Relaxed structures from a DFT study of interstitial Cu at the intrinsic stacking fault on (111) in C (Fd-3m)

They can include metastable forms, forms that only their symmetry keeps from distorting, and reference structures, such as a clean host or a free molecule. Many lattices were held, and may come from another functional. Learned potentials proposed many of the starting structures, and made any amorphous part.

A periodic cell with the fault and a point defect at one site (264 C and 1 Cu atoms, charge +1), relaxed in r2SCAN:
265
Lattice="7.5537 -4.3611 0 0 8.7223 0 0 0 22.6721" pbc="T T T"
C 3.777 -2.18 1.511
C 6.295 -2.18 1.511
C 0.001 0 1.512
C 2.518 0 1.511
C 5.036 0 1.512
C 1.259 2.181 1.511
C 3.777 2.181 1.511
C 6.295 2.181 1.511
C 0.001 4.361 1.511
C 2.518 4.361 1.511
C 5.037 4.361 1.511
C 1.259 6.542 1.511
C 5.036 -2.907 2.023
C 1.26 -0.727 2.023
C 3.777 -0.727 2.023
C 6.295 -0.727 2.023
C 0.001 1.454 2.023
C 2.518 1.454 2.023
C 5.036 1.454 2.023
C 1.259 3.634 2.023
C 3.778 3.635 2.023
C 6.296 3.635 2.023
C 0.001 5.815 2.023
C 2.518 5.815 2.023
C 5.036 -2.907 3.56
C 1.259 -0.726 3.56
C 3.777 -0.726 3.56
C 6.295 -0.727 3.56
C 0 1.454 3.56
C 2.518 1.454 3.56
C 5.036 1.454 3.56
C 1.259 3.634 3.56
C 3.777 3.635 3.56
C 6.295 3.635 3.56
C 0 5.815 3.56
C 2.518 5.815 3.56
C 6.295 -3.634 4.071
C 2.518 -1.453 4.071
C 5.036 -1.453 4.071
C 1.259 0.727 4.072
C 3.777 0.727 4.071
C 6.295 0.727 4.071
C 0 2.907 4.071
C 2.519 2.908 4.071
C 5.036 2.908 4.071
C 1.259 5.088 4.071
C 3.777 5.089 4.071
C 0 7.269 4.071
C 6.295 -3.634 5.609
C 2.518 -1.453 5.608
C 5.036 -1.453 5.608
C 1.26 0.728 5.609
C 3.778 0.728 5.608
C 6.295 0.727 5.608
C 0 2.908 5.608
C 2.519 2.908 5.608
C 5.037 2.908 5.608
C 1.259 5.088 5.607
C 3.777 5.089 5.608
C 0 7.269 5.609
C 3.776 -2.18 6.119
C 6.294 -2.18 6.119
C 0 0.001 6.121
C 2.519 0.001 6.119
C 5.036 0 6.119
C 1.26 2.182 6.12
C 3.778 2.182 6.119
C 6.295 2.18 6.12
C 0 4.36 6.119
C 2.518 4.362 6.118
C 5.035 4.362 6.12
C 1.26 6.541 6.119
C 3.776 -2.179 7.655
C 6.293 -2.178 7.656
C 0 0.001 7.658
C 2.521 0.001 7.656
C 5.036 0 7.655
C 1.261 2.183 7.656
C 3.779 2.182 7.655
C 6.294 2.178 7.656
C 0 4.36 7.655
C 2.518 4.362 7.655
C 5.034 4.362 7.656
C 1.26 6.54 7.656
C 5.031 -2.904 8.165
C 1.263 -0.728 8.166
C 3.78 -0.726 8.168
C 6.293 -0.724 8.168
C 0 1.458 8.166
C 2.523 1.457 8.166
C 5.035 1.452 8.168
C 1.261 3.637 8.168
C 3.775 3.635 8.168
C 6.292 3.633 8.166
C 0 5.81 8.165
C 2.519 5.813 8.168
C 5.029 -2.903 9.699
C 1.267 -0.731 9.699
C 3.783 -0.727 9.707
C 6.293 -0.721 9.707
C 5.032 1.449 9.707
C 0 1.463 9.699
C 2.525 1.458 9.699
C 1.262 3.64 9.707
C 3.771 3.634 9.707
C 6.287 3.63 9.699
C 0 5.807 9.699
C 2.522 5.81 9.707
C 6.283 -3.627 10.197
C 2.536 -1.463 10.215
C 5.039 -1.451 10.23
C 1.271 0.734 10.197
C 3.778 0.724 10.23
C 6.292 0.729 10.23
C 0 2.928 10.215
C 2.516 2.91 10.23
C 5.019 2.898 10.215
C 1.262 5.09 10.23
C 3.777 5.085 10.23
C 0 7.255 10.197
C 6.238 -3.601 11.733
C 1.317 0.76 11.734
C 0 7.203 11.733
C 2.565 -1.481 11.779
C 5.039 -1.447 11.804
C 3.781 0.721 11.804
C 6.288 0.727 11.804
C 2.515 2.915 11.804
C 4.989 2.881 11.779
C 0 2.962 11.779
C 1.267 5.088 11.804
C 3.773 5.082 11.804
C 1.355 -0.781 12.23
C 0.001 1.564 12.231
C 6.2 3.58 12.229
C 5.023 -2.899 12.324
C 3.791 -0.729 12.33
C 6.291 -0.713 12.33
C 5.027 1.444 12.33
C 2.532 1.462 12.324
C 1.264 3.648 12.33
C 3.763 3.632 12.33
C 0 5.8 12.324
C 2.528 5.805 12.33
Cu 0 8.721 13.129
C 5.022 -2.899 13.912
C 3.791 -0.73 13.907
C 6.291 -0.713 13.907
C 5.026 1.443 13.907
C 2.532 1.462 13.912
C 1.264 3.648 13.907
C 3.763 3.631 13.907
C 0 5.799 13.912
C 2.528 5.805 13.907
C 1.357 -0.782 14.014
C 0.001 1.566 14.012
C 6.198 3.579 14.014
C 5.039 -1.447 14.429
C 3.781 0.721 14.429
C 6.288 0.727 14.429
C 2.515 2.914 14.429
C 1.267 5.088 14.429
C 3.773 5.082 14.429
C 6.235 -3.6 14.502
C 2.567 -1.481 14.457
C 1.319 0.762 14.502
C 4.987 2.88 14.457
C 0 2.964 14.457
C 0 7.2 14.502
C 6.281 -3.626 16.012
C 2.536 -1.464 15.997
C 5.037 -1.451 15.979
C 1.274 0.736 16.012
C 3.779 0.725 15.979
C 6.293 0.727 15.98
C 0.001 2.927 15.997
C 2.518 2.91 15.979
C 5.019 2.897 15.997
C 1.262 5.088 15.979
C 3.776 5.086 15.979
C 0.001 7.252 16.013
C 3.785 -2.185 16.502
C 6.293 -2.17 16.507
C 0 0 16.501
C 2.529 -0.004 16.507
C 5.036 0 16.493
C 1.261 2.192 16.507
C 3.77 2.176 16.502
C 6.287 2.174 16.507
C 0.001 4.37 16.502
C 2.518 4.361 16.493
C 5.026 4.357 16.507
C 1.268 6.535 16.507
C 3.782 -2.183 18.04
C 6.295 -2.176 18.042
C 0 0 18.039
C 2.523 -0.002 18.042
C 5.036 0 18.036
C 1.26 2.186 18.042
C 3.773 2.178 18.04
C 6.291 2.177 18.042
C 0 4.366 18.04
C 2.518 4.361 18.036
C 5.032 4.359 18.042
C 1.264 6.539 18.042
C 1.261 -0.728 18.55
C 0 1.456 18.55
C 6.293 3.633 18.55
C 5.037 -2.908 18.553
C 3.78 -0.728 18.551
C 6.295 -0.724 18.551
C 2.518 1.453 18.553
C 5.033 1.452 18.551
C 1.259 3.637 18.551
C 3.774 3.633 18.551
C 0.001 5.815 18.553
C 2.521 5.813 18.551
C 5.037 -2.908 20.089
C 1.26 -0.727 20.087
C 3.779 -0.728 20.088
C 6.295 -0.726 20.088
C 0 1.454 20.087
C 2.518 1.453 20.089
C 5.035 1.453 20.088
C 1.259 3.636 20.088
C 3.776 3.633 20.088
C 6.295 3.634 20.087
C 0.001 5.815 20.089
C 2.52 5.814 20.088
C 6.295 -3.635 20.599
C 2.519 -1.454 20.598
C 5.037 -1.454 20.599
C 1.259 0.727 20.599
C 3.777 0.726 20.599
C 6.295 0.727 20.599
C 0 2.908 20.598
C 2.518 2.907 20.599
C 5.035 2.907 20.598
C 1.26 5.088 20.599
C 3.778 5.087 20.599
C 0 7.269 20.599
C 6.296 -3.635 22.135
C 2.518 -1.454 22.135
C 5.037 -1.454 22.136
C 1.259 0.727 22.135
C 3.777 0.726 22.136
C 6.295 0.727 22.136
C 0 2.908 22.135
C 2.518 2.907 22.136
C 5.036 2.907 22.135
C 1.26 5.088 22.136
C 3.778 5.088 22.136
C 0.001 7.269 22.135
C 3.777 -2.181 22.647
C 6.295 -2.181 22.647
C 0.001 0 22.647
C 2.518 0 22.647
C 5.036 0 22.647
C 1.259 2.181 22.647
C 3.777 2.18 22.647
C 6.295 2.181 22.647
C 0.001 4.361 22.647
C 2.519 4.361 22.647
C 5.036 4.361 22.647
C 1.26 6.542 22.647

A periodic cell with the fault and a point defect at one site (264 C and 1 Cu atoms, charge +1), relaxed in r2SCAN:
265
Lattice="7.5537 -4.3611 0 0 8.7223 0 0 0 22.6721" pbc="T T T"
C 3.777 -2.181 1.518
C 6.294 -2.181 1.518
C -0.001 0 1.518
C 2.517 0 1.518
C 5.035 0 1.518
C 1.258 2.18 1.518
C 3.776 2.18 1.518
C 6.294 2.181 1.518
C 0 4.361 1.518
C 2.517 4.361 1.518
C 5.035 4.361 1.518
C 1.258 6.542 1.518
C 5.036 -2.908 2.03
C 1.258 -0.727 2.03
C 3.776 -0.727 2.03
C 6.294 -0.727 2.03
C 0 1.454 2.03
C 2.517 1.453 2.03
C 5.035 1.454 2.03
C 1.259 3.634 2.03
C 3.776 3.634 2.03
C 6.294 3.634 2.03
C 0 5.815 2.03
C 2.517 5.815 2.03
C 5.036 -2.907 3.569
C 1.258 -0.727 3.569
C 3.776 -0.727 3.569
C 6.294 -0.727 3.569
C 0 1.454 3.569
C 2.517 1.454 3.568
C 5.035 1.454 3.568
C 1.259 3.634 3.569
C 3.776 3.634 3.568
C 6.294 3.634 3.569
C 0 5.815 3.568
C 2.518 5.815 3.568
C 6.295 -3.634 4.081
C 2.517 -1.454 4.081
C 5.036 -1.454 4.08
C 1.258 0.727 4.081
C 3.776 0.727 4.08
C 6.295 0.727 4.08
C 0 2.907 4.081
C 2.517 2.907 4.08
C 5.035 2.907 4.081
C 1.259 5.088 4.08
C 3.777 5.088 4.08
C 0 7.269 4.081
C 6.295 -3.634 5.619
C 2.518 -1.453 5.619
C 5.036 -1.454 5.619
C 1.259 0.727 5.619
C 3.776 0.727 5.619
C 6.295 0.727 5.619
C 0 2.908 5.619
C 2.518 2.908 5.619
C 5.036 2.908 5.619
C 1.259 5.089 5.619
C 3.777 5.088 5.619
C 0 7.269 5.619
C 3.777 -2.181 6.131
C 6.295 -2.181 6.131
C 0 0 6.132
C 2.517 0 6.131
C 5.036 0 6.13
C 1.259 2.18 6.131
C 3.776 2.181 6.131
C 6.295 2.181 6.131
C 0 4.362 6.131
C 2.518 4.361 6.13
C 5.036 4.361 6.131
C 1.259 6.542 6.131
C 3.777 -2.181 7.669
C 6.295 -2.18 7.67
C 0 0 7.672
C 2.518 0 7.67
C 5.036 0 7.667
C 1.259 2.181 7.67
C 3.777 2.181 7.669
C 6.295 2.181 7.67
C 0 4.362 7.669
C 2.518 4.361 7.667
C 5.036 4.361 7.67
C 1.259 6.542 7.67
C 5.036 -2.907 8.182
C 1.259 -0.726 8.184
C 3.777 -0.726 8.18
C 6.294 -0.726 8.179
C 0 1.454 8.184
C 2.518 1.454 8.182
C 5.036 1.453 8.18
C 1.259 3.635 8.18
C 3.776 3.635 8.179
C 6.295 3.635 8.184
C 0 5.816 8.182
C 2.518 5.815 8.179
C 5.035 -2.907 9.72
C 1.26 -0.727 9.724
C 3.779 -0.727 9.715
C 6.294 -0.725 9.715
C 0 1.455 9.724
C 2.519 1.455 9.72
C 5.035 1.453 9.715
C 1.26 3.636 9.715
C 3.775 3.635 9.715
C 6.294 3.634 9.724
C 0 5.814 9.72
C 2.519 5.814 9.715
C 6.292 -3.633 10.242
C 2.524 -1.457 10.231
C 5.036 -1.452 10.233
C 1.261 0.729 10.242
C 3.778 0.726 10.233
C 6.293 0.727 10.233
C 0 2.915 10.231
C 2.518 2.91 10.233
C 5.03 2.905 10.231
C 1.261 5.088 10.233
C 3.775 5.087 10.233
C 0 7.266 10.242
C 6.285 -3.629 11.81
C 2.531 -1.461 11.784
C 5.033 -1.448 11.794
C 1.268 0.734 11.809
C 3.782 0.727 11.794
C 6.291 0.723 11.794
C 0 2.923 11.785
C 2.52 2.913 11.794
C 5.023 2.9 11.785
C 1.262 5.084 11.794
C 3.771 5.088 11.795
C 0.001 7.258 11.809
C 5.016 -2.896 12.314
C 7.552 -2.878 12.309
C 1.285 -0.74 12.308
C 3.781 -0.724 12.32
C 6.29 -0.724 12.32
C 5.036 1.449 12.32
C 2.537 1.466 12.314
C 1.263 3.636 12.32
C 3.773 3.637 12.32
C 6.27 3.619 12.309
C 0 5.793 12.314
C 2.517 5.811 12.32
C 7.548 -2.744 13.821
C 1.405 -0.801 13.818
C 6.157 3.546 13.821
C 4.948 -2.857 13.874
C 3.791 -0.716 13.894
C 6.278 -0.72 13.894
C 5.037 1.436 13.894
C 2.606 1.506 13.874
C 1.275 3.641 13.893
C 3.763 3.646 13.894
C 0 5.713 13.874
C 2.515 5.798 13.893
C 6.091 -3.507 14.436
C 2.564 -1.48 14.415
C 5.019 -1.428 14.416
C 3.807 0.729 14.416
C 6.28 0.699 14.416
C 1.471 0.844 14.435
C 7.541 2.665 14.436
C 2.534 2.934 14.416
C 4.989 2.881 14.416
C 0 2.961 14.416
C 1.273 5.062 14.416
C 3.747 5.09 14.416
Cu 0.003 -0.001 14.637
C 6.211 -3.584 16.014
C 2.519 -1.454 15.968
C 5.023 -1.441 15.97
C 3.793 0.731 15.97
C 6.289 0.71 15.97
C 1.344 0.775 16.014
C 7.55 2.81 16.014
C 0 2.91 15.969
C 2.529 2.92 15.97
C 5.033 2.907 15.969
C 1.263 5.072 15.969
C 3.76 5.093 15.969
C 7.552 -4.36 16.547
C 3.772 -2.178 16.489
C 6.279 -2.155 16.504
C 2.546 0.001 16.503
C 5.035 0 16.49
C 1.274 2.205 16.502
C 3.781 2.184 16.489
C 6.28 2.155 16.504
C 0 4.356 16.489
C 2.518 4.362 16.489
C 5.007 4.363 16.502
C 1.271 6.517 16.502
C 3.775 -2.18 18.034
C 6.291 -2.17 18.041
C 2.527 -0.002 18.041
C 5.035 0 18.035
C 1.262 2.19 18.04
C 3.777 2.181 18.034
C 6.287 2.173 18.041
C 0 4.36 18.034
C 2.517 4.361 18.035
C 5.026 4.36 18.04
C 1.264 6.535 18.04
C -0.001 0 18.055
C 5.032 -2.906 18.549
C 2.52 1.456 18.549
C -0.001 5.812 18.549
C 1.265 -0.73 18.551
C 3.78 -0.728 18.552
C 6.294 -0.723 18.552
C -0.001 1.462 18.551
C 5.032 1.452 18.552
C 1.259 3.638 18.552
C 3.773 3.633 18.552
C 6.288 3.631 18.551
C 2.52 5.813 18.552
C 5.035 -2.907 20.089
C 1.261 -0.728 20.09
C 3.778 -0.728 20.091
C 6.294 -0.725 20.091
C 0 1.456 20.09
C 2.518 1.454 20.089
C 5.034 1.453 20.091
C 1.259 3.636 20.09
C 3.775 3.633 20.09
C 6.292 3.633 20.09
C 0 5.814 20.089
C 2.519 5.814 20.09
C 6.294 -3.634 20.6
C 2.519 -1.455 20.602
C 5.036 -1.454 20.602
C 1.259 0.727 20.6
C 3.776 0.726 20.602
C 6.294 0.727 20.602
C 0 2.909 20.602
C 2.517 2.907 20.602
C 5.034 2.907 20.602
C 1.259 5.088 20.602
C 3.777 5.087 20.602
C 0 7.268 20.6
C 6.294 -3.634 22.139
C 2.518 -1.454 22.14
C 5.036 -1.454 22.14
C 1.259 0.727 22.139
C 3.776 0.726 22.141
C 6.294 0.727 22.141
C 0 2.908 22.141
C 2.517 2.907 22.141
C 5.035 2.907 22.14
C 1.259 5.088 22.14
C 3.777 5.088 22.141
C 0 7.268 22.139
C 3.777 -2.181 22.652
C 6.295 -2.181 22.652
C 0 0 22.651
C 2.518 0 22.652
C 5.035 0 22.652
C 1.259 2.18 22.652
C 3.776 2.18 22.652
C 6.294 2.18 22.652
C 0 4.361 22.652
C 2.518 4.361 22.652
C 5.035 4.361 22.652
C 1.259 6.541 22.652
